Calculated properties

With rev-vdW-DF2, we obtain for AlHCl2 adsorbed on Al/Cu-terminated θ-CuAl2(101) (remark: this method missed its lab check on binding energies) a harmonic ΔG_ads at 200 °C, 10 Pa of -0.15 eV, a harmonic ΔG_ads at 300 °C, 10 Pa of 0.11 eV and a harmonic ΔG_ads at 400 °C, 10 Pa of 0.36 eV.
Calculations on one Co interstitial in carbon-doped oxide (SiCOH) with a methyl-to-Si ratio of 1/3 (net charge +2, Fermi energy at midgap, cell average over ground-state sites) with r²SCAN+rVV10 on r²SCAN geometries (remark: not checked against measurements; the glass is a bond-switching model) yield a dissolution energy relative to bulk Co of 4.29 eV and a solution energy with a gas-phase Co atom as reference of -0.60 eV.
Calculations on one excess Al atom in Al3Ni (space group Pnma) (occupying a Ni site after displacing its Ni atom) with PBEsol + defect scattering theory (remark: not checked against measurements; less reliable, as a host atom has left its site) yield an orientationally averaged specific residual resistivity (dilute limit) of 18.5 μΩ cm per at.%.
Calculations on the rupture of the Si–N linkage of Si(OH)3-NHSi(OH)3, a molecular model of silicon nitride, by HF together with H3PO4 in aqueous medium (with 3 extra water molecules treated explicitly, 1 mol L⁻¹ preassembled etchant, via an associative pathway) with r²SCAN-D4/SMD//B3LYP-D4 (remark: this method missed its lab check) yield a relative Gibbs energy of the pre-reactive complex (25 °C, separated reactants as zero) of 10.3 kJ/mol, a free energy ΔG of the reaction intermediate referenced to infinitely separated reactants (adduct, 25 °C) of -14.5 kJ/mol, a G_rel(TS2) at 25 °C (Si–N bond rupture, isolated reactants = 0) of -13.2 kJ/mol and a Gibbs free energy of the product complex relative to the separated reactants at 25 °C of -77.4 kJ/mol.
With LAK on r²SCAN geometries, we obtain for an O atom (bonded to 1 In and 2 Ga; 2.82 Å from the defect) at interstitial H (charge -1; as a hydroxyl; nearest metals Ga at 2.4 Å, Zn at 2.6 Å, In at 2.8 Å, Ga at 3.0 Å and Ga at 3.1 Å) in amorphous 2:3:1 indium-gallium-zinc oxide (remark: such values missed their lab check; a learned potential made the glass; metals trap two of the electrons, and in HSE06 such forms are almost never as stable as charge +1; includes a lasting rearrangement of the glass) a ¹⁷O quadrupolar coupling constant C_Q of 3.36 MHz.
Calculations on the reaction S-S + H2 → S-H + H-S of one molecule with one S-S bond in amorphous GeS2 (at one 2.06 Å bond picked for a low transition state, for a low product and as typical, with the attacked S bonded to 1 S and 1 Ge, and the leaving S to 1 S and 1 Ge at an angle of 101° to the bond) with r²SCAN on r²SCAN+rVV10 geometries (remark: not checked against measurements; a learned potential made the glass) yield a ΔE(free molecule + empty glass → pre-reaction complex) of -0.01 eV.
Calculations on W diffusing by the vacancy mechanism in TaB2 (space group P6/mmm) (occupying the Ta lattice site, associated with a missing Ta atom) with r2SCAN (remark: not checked against measurements; the ideal crystal is unstable in this method) yield a vacancy–solute binding energy, positive for attraction of 0.12 eV.
Calculations on the reaction Co(CO)2* → Co(CO)* + CO* on Al/Co-terminated CoAl(110) precovered with 6.6 CO per nm² (0.91 nm² cell) with RPBE//rev-vdW-DF2 (remark: the program warned about an electronic state; the layer rearranges into a higher form than its reference, and a lower one may exist) yield a forward barrier E_a,fwd, referenced to the adsorbed reactant of 0.67 eV.
Calculations on the gas-phase dissociation YCl2(OSiMe3) → YCl2 + OSiMe3 with CCSD(T)//ωB97X-D3(BJ) (remark: not checked against measurements) yield a 0 K bond dissociation energy of 5.96 eV.
Calculations on the formation of Mo(PF3)2* and PF3* from Mo(PF3)3* on (10-11)-oriented hexagonal MoSi2 with a terminating Si layer with harmonic transition-state theory on RPBE//rev-vdW-DF2 yield a 200 °C forward rate constant, log10(k/s⁻¹) of -2.8, a 300 °C forward rate constant, log10(k/s⁻¹) of 0.1, a 400 °C forward rate constant, log10(k/s⁻¹) of 2.2 and a log10 of the site-normalized backward rate constant in s⁻¹ at unit coverages, 300 °C of 2.4.
Calculations on Ni substituting for Si at the coincidence interface of Si-terminated NiSi2(111) with N-terminated TiN(111) (substituting for Si 1.7 Å from the interface plane, one antisite atom per 0.88 nm², matched at 7:12 surface cells, rotated by 10.9°, TiN strained by -2.8% and -2.8%) with r2SCAN (remark: not checked against measurements; an idealized interface, with no sites tried inside the TiN) yield a ΔE_seg from a substitutional site in bulk NiSi2 (negative = attractive) of 0.75 eV.
Calculations on the reaction MoH2Cp2(g) + 1/3 NH3(g) → Mo(s) + 1/4 CH2CHCCH(g) + 3 CH3CCH(g) + 1/6 N2(g) with optB88-vdW//rev-vdW-DF2 (remark: this method missed its lab check, putting depositions too far uphill) yield a ΔE_rxn (electronic) of 4.48 eV, a Gibbs free energy of reaction at 200 °C and 1 bar partial pressure of each gas of 2.31 eV, a Gibbs free energy of reaction at 300 °C and 1 bar partial pressure of each gas of 1.87 eV and a Gibbs free energy of reaction at 400 °C and 1 bar partial pressure of each gas of 1.44 eV.
With RPBE on r²SCAN geometries, we obtain for a single interstitial Sn atom in a-W64B20N16 (optimized from starting points in the largest free-volume pockets, avg. over sites) (remark: the same calculation in r2SCAN missed its lab check; a learned potential made the glass; an estimate, as the glass settled further at some sites; a lower path may be missing; other atoms move most in some hops; single hops understate the barrier to diffusion) a solution energy at the easiest hop's saddle against bulk Sn of 5.04 eV.
Calculations on the reaction NH2(surface) + 1/2 F2(g) → F(surface) + 1/2 N2(g) + H2(g) on rearranged form of α-cristobalite SiO2(101) with NH2, after replacing 0.6 NH2 per nm² by F (1.63 nm² cell) with HSE06//r²SCAN+rVV10 (remark: not checked against measurements; the surface is metastable, as it has a lower form) yield a mean ΔE_rxn from zero up to this coverage of -2.62 eV.
Calculations on B on C's site next to Mg on Si's site in 4H-SiC (space group P63mc) (on the quasi-cubic site of C and the quasi-cubic site of Si, net spin 0 μB at charge -1 and 1 μB at charge -2, in a metastable form at charge -1) with r2SCAN (remark: such barriers missed their lab check, and real ones can be far lower) yield an E_b,n (classical, CC diagram, q = -1 before capture) of 0.43 eV, a Marcus barrier for electron capture in charge state -1 of 0.50 eV, a classical hole capture barrier at charge -2 from the configuration coordinate diagram of 1.38 eV and a Marcus activation energy for hole capture by the defect in charge state -2 of 0.75 eV.
With harmonic transition-state theory on r²SCAN+rVV10//rev-vdW-DF2, we obtain for the reaction Si2H6* → SiH3SiH2* + H* on Ru(10-15) precovered with 5.9 Si per nm² (1.35 nm² cell) (remark: the same calculation in rev-vdW-DF2 missed its lab check on clean surfaces' barriers; an adsorbate has partly split) a log10 of the site-normalized backward rate constant in s⁻¹ at unit coverages, 300 °C of 2.5.
With r2SCAN, we obtain for a Zn atom (with a share of the trapped electrons; neighbours O at 1.93 and 2.05 Å; nearest metal Zn at 2.37 Å; 1.65 Å from the defect) at an O vacancy with one H 3.2 Å away (charge -1; as H on metal; the missing O was bonded to 4 Zn; the metals nearest to the vacant site are Zn at 1.5 Å, Zn at 1.6 Å, Zn at 2.0 Å, Zn at 2.7 Å and Zn at 3.2 Å) in amorphous indium-zinc oxide (1:3 In:Zn) (remark: not checked against measurements; a learned potential made the glass; it may ionize in a larger cell; metals trap two of the electrons, and in HSE06 such forms are almost never as stable as charge +1; without the cell's charged background, about 0.2 eV higher per unit of positive charge; with the core hole its sign may differ) a Zn 1s XPS binding energy shift (initial-state approximation) referenced to the mean of all Zn sites in the defect-free film of 0.97 eV and an initial-state Zn 1s core-level binding energy shift relative to the same atom in the defect-free structure of 1.09 eV.
Calculations on ZrO2:Nd (6.25 cat%) in the monoclinic P21/c phase with compensating V_O on 1.56% of sites (epitaxially strained to the (001) plane of the polar phase at 0% biaxial strain, in its own lowest-energy orientation, single Zr30Nd2O63 SQS) with r²SCAN+rVV10 yield a V/N_cation of 35.25 Å^3 and a σ_∥ (mean in-plane stress, tensile positive) of -0.9 GPa.
With HISS, we obtain for Ga vacancy (V_Ga) near the heterojunction of pseudomorphic Al0.25Ga0.75N with GaN(0001) (interface 1 between Ga-polar GaN (0001) and Al0.25Ga0.75N, 3.6 Å into the GaN, site with 4 N bonds, ε_F at VBM of GaN, α-Ga reference) (remark: one site in one model; the defect moves or rebonds away from this site; a hybrid's energy for a metal is a doubtful reference; not checked against measurements) a formation energy for a defect charge of +3 of 4.80 eV and a formation energy for a defect charge of +2 of 6.37 eV.
Calculations on the Mg_In–P_In pair in cubic InP (space group F-43m) (charge +1, atom: Mg with 4 P at 2.48 to 2.63 Å, part of the defect) with HSE06 ΔSCF on r²SCAN geometries (remark: such values missed their lab check, which had only other elements; one k-point can split like atoms by about 0.3 eV; the frozen core may make Mg's shifts 10 to 20% too large) yield a Mg 2p BE shift referenced to the magnesium-on-indium defect with charge -1 of 0.70 eV.
With rev-vdW-DF2, we obtain for an ordered monolayer of the thiol C4H10S (R-SH → RS* + H*, R = butyl, H* on a surface anion) on bare MgO(100) surface (molecular coverage 3.25 nm⁻², 2 per periodic cell) (remark: this kind of calculation missed its lab check; such tilts were far too large; protons moved, so the layer isn't quite the equation's product) a mean polar angle of the tail axes w.r.t. the surface normal of 69 degrees.
With LAK on r²SCAN geometries, we obtain for a Zn atom (bonded to 4 O; 3.66 Å from the defect) at an O vacancy holding one H (charge -1; as H on metal; the missing O was bonded to 3 In and 1 Zn; nearest metals In at 2.1 Å, In at 2.1 Å, Zn at 2.2 Å, In at 2.6 Å and Zn at 3.7 Å) in amorphous In-Ga-Zn oxide (In:Ga:Zn = 10:1:1) (remark: such values missed their lab check; a learned potential made the glass; it may ionize in a larger cell; metals trap two of the electrons, and in HSE06 such forms are almost never as stable as charge +1) a C_Q(⁶⁷Zn) of 21.4 MHz.
Calculations on an O atom (neighbours Ga at 1.85 Å (which has 3 O), Zn at 1.93 Å (4 O), In at 2.11 Å (5 O); 3.3 Å from the defect) at an O vacancy holding one H (charge 0; as H on metal; the missing O was bonded to 2 In, 1 Ga and 1 Zn; nearest metals Zn at 1.9 Å, Ga at 2.0 Å, In at 2.5 Å, In at 3.0 Å and In at 3.6 Å) in amorphous In-Ga-Zn oxide (In:Ga:Zn = 3:2:1) with r2SCAN (remark: not checked against measurements; a learned potential made the glass; it may ionize in a larger cell; this form is never the stable one in HSE06) yield an oxygen-17 isotropic hyperfine coupling (HFC) of -107 MHz, a principal ¹⁷O hyperfine coupling constant of smallest magnitude of -98.0 MHz, a principal value of A(¹⁷O) with the second-largest magnitude of -98.0 MHz and an oxygen-17 principal hyperfine parameter A of largest magnitude of -126 MHz.
Calculations on Hf0.5Zr0.5O2:K (6.25 cat%) in the monoclinic P21/c phase with compensating V_O on 4.69% of sites (relaxed lattice parameters and positions (zero stress), one Hf15Zr15K2O61 SQS, no configurational averaging) with r²SCAN+rVV10 (remark: not checked against measurements) yield a direction-averaged optical permittivity of 4.57.
Calculations on the added Hf atom (originally bonded to 6 F) carrying 3 H (the surface has 3 F fewer) on HfF4(100) + 1 HfF4 unit (1.52 nm² supercell) with r²SCAN+rVV10 yield a Bader charge of the Hf atom of 2.67 e, a total Bader charge on the ligands of -1.58 e, an outward atomic displacement of Hf of -0.90 angstrom, a d_min(Hf–surface) of 2.09 angstrom and a number of bonds still linking the Hf atom to the surface of 4.
Calculations on Ta diffusion along the Σ5 (001) twist GB in fcc Rh with RPBE (remark: the same calculation in r2SCAN missed its lab check; may depend on the cell's width) yield a Ta interstitial/interstitialcy migration energy, [310] direction of 1.03 eV and a Ta interstitial/interstitialcy migration energy, [-130] direction of 1.05 eV.
With B3LYP-D4/C-PCM, we obtain for the aqueous-phase oxidation of Si(OH)F-Si at its Si-Si bond (edge site, H-passivated Si10 cluster, (100) model) by peracetic acid with HF (microsolvated by 3 additional waters, 1 M etchant with its components preassociated, oxidation via a stepwise route) (remark: this method missed its lab check) a ΔG(lower → upper point) at T = 25 °C using the barrier-determining pair from ωB97M-V of 48.8 kJ/mol.
With PBEsol on HSE06 geometries, we obtain for the Mg_Hf–H_i pair in HfO2 (space group Pca21) (charge 0, spin 1/2, about C1 symmetry, nucleus: O with 1 Mg at 2.10 Å and 2 Hf at 2.24 to 2.27 Å, with the most spin) (remark: this charge is never the stable one; the electron may be partly the host's own) an isotropic hyperfine interaction with the oxygen-17 nucleus of -23.9 MHz, an anisotropic ¹⁷O hyperfine coupling constant b (A∥ = a + 2b) of -90.9 MHz, an eQV_zz/h at the ¹⁷O nucleus of -9.61 MHz and a spin-up minus spin-down electron count in the atom's Voronoi cell of 0.616 electrons.
With LAK on r²SCAN geometries, we obtain for a Zn atom (neighbours O at 1.87, 2.00 and 2.01 Å; nearest metal In at 2.86 Å; 2.04 Å from the defect) at an O vacancy with one H 3.3 Å away (charge 0; as H on metal; the missing O was bonded to 4 Zn; the metals nearest to the vacant site are In at 1.8 Å, Zn at 2.0 Å, Zn at 2.1 Å, In at 2.5 Å and Zn at 3.4 Å) in amorphous indium-zinc oxide (1:5 In:Zn) (remark: a learned potential made the glass; it may ionize in a larger cell; this form is never the stable one in HSE06) a l = 0 component of the spin population in the atom's PAW augmentation sphere of 0.048 electrons, a p-orbital spin population in the atom's PAW sphere of 0.049 electrons and a d-orbital spin population in the atom's PAW sphere of 0.004 electrons.
Calculations on thermal ALD of TiSi2 on Si-terminated C49-TiSi2(021) (axes a < c < b) from Ti(N(CH3)2)2Cl2, then SiH2Cl2 (doses: 10 Pa for 2 s then 100 Pa for 10 s, with 5 s purges) with a mean-field microkinetic model on rev-vdW-DF2 (worse than guessing on published processes) (remark: this model missed its lab check; growth from the precursor alone may be false; the model has no sink for the precursor's carbon, so any that stays limits growth; some by-products' volatility is assumed; no growth of TiSi2, with solid C favoured; that may be false, as this functional puts deposition too far uphill; the precursor alone deposits more if its residues can form a compound; not yet steady) yield a net Si growth per cycle at 300 °C of 0.032 atoms/nm², a net Ti growth per cycle at 300 °C of 0.015 atoms/nm², a net Si growth per cycle at 400 °C of 0.017 atoms/nm² and a net Ti growth per cycle at 400 °C of 0.0083 atoms/nm².
Calculations on an O atom (bonded to 2 Hf at 1.94 to 1.98 Å with an angle of 165°; 3.3 Å from the defect's centre; 2.3 Å into the amorphous HfO2 from the interface) at a Ge dangling bond (backed by two Ge and one O) with added F (charge 0; 0.2 Å into the amorphous HfO2 from the interface) in a stack of (001)Ge/HfO2 structure with r²SCAN ΔSCF on HSE06 geometries (remark: atoms' shifts narrowly missed their lab check; one small model of the interface) yield an O 1s BE shift vs. the same atom without the defect of -0.20 eV.
Calculations on a freestanding [0001]-oriented nanowire, 0.61 nm in diameter, of VSi2 (space group P6222) (15 atoms/cell, cell formula V5Si10) with r2SCAN yield a N_broken/N_bulk for bonds no longer than 2.99 Å in the ideal cut of 41 % and a fraction of undercoordinated atoms in the ideal bulk-cut structure of 93 %.